{"formula": "Al7 Zr1", "sg": "Fm-3m", "xc": "r2SCAN", "interband ε2 (3 eV)": 18, "interband ε2 (5 eV)": 7.3}